Computed values

Na2AcBiSe4 (space group P2/m, monoclinic)
functional: AK13
calculated largest E$_{g}$ near the Fermi energy: 2.398 eV
calculated energy of the lowest unoccupied state relative to the highest occupied state: 2.398 eV

Cu$_{3}$F$_{4}$H$_{2}$O$_{2}$ (space group P2$_{1}$/c, #14), S$_\text{O}$ center, 1 out of 8
functional: MN15
remark: not the ground state; doubtful
calculated largest E$_{g}$ near the Fermi energy: 4.904 eV
calculated energy of the lowest unoccupied state relative to the highest occupied state: 4.904 eV
M$_{tot}$ per cell: 10 Bohr magnetons
maximum site-projected spin moment: 0.786 Bohr magnetons

Br$_{3}$ClMgRb$_{2}$ (space group Immm, #71)
functional: r2SCAN+D3(BJ)
calculated E$_{g}$ (direct): 5.072 eV

Bi$_{2}$CaPd$_{4}$ (space group P4$_{2}$/mnm, #136), Hf$_\text{Ca}$ center, 1 out of 4
functional: HSE06
electronic DOS in a window of about ±0.4 eV centered on the Fermi energy: 0.400 states/eV per atom

TiInNi2O6 (space group R3)
functional: PET-OMat-S (machine-learned potential)
bulk elastic modulus: 157 GPa

In5AlN5As (space group P3m1), Zn substituting for Al, 1 in 4
functional: r2SCAN+rVV10
remark: doubtful: the moment doesn't fit the electron count, so bands are partly filled on this k-mesh
M$_{tot}$ per cell: 0.553 Bohr magnetons
maximum site-projected spin moment: 0.029 Bohr magnetons

As$_{2}$Pt$_{2}$Sr (space group P2$_{1}$/c, #14), (010) face, 8.9 Å thick film
functional: PET-OMAD-S (machine-learned potential)
remark: doubtful: the cells may differ in a second way, such as a distortion that only some of them made, so their differences needn't come from the stated change
surface energy per unit area: 0.68 J/m^2

CaPd$_{2}$Sn, (001)-cut slab, film thickness ~11 Å, plane indexed on the ordered lattice
functional: r2SCAN
workfunction: 2.86 eV

WMo3ReS10 (space group Cm), sheet, 1 layer
functional: BEEF-vdW
remark: doubtful: it includes the strain energy of another functional's geometry
E$_{form}$: -0.71 eV/atom

CaP$_{2}$SrZn (space group Cmc2$_{1}$, #36)
functional: r2SCAN
lattice parameter a: 4.151 Å
unit cell dimension b: 16.20 Å
cell length c: 6.958 Å

In4GaAlN6 (space group P3, trigonal)
functional: TASK
calculated largest E$_{g}$ near the Fermi energy: 1.358 eV
calculated energy of the lowest unoccupied state relative to the highest occupied state: 1.358 eV

InS$_{2}$Se$_{2}$Ta$_{2}$ (space group Imm2, #44)
functional: PBEsol
minimum optical phonon frequency ω$_{min}$ at the Γ point (imaginary modes negative): 38.57 cm^-1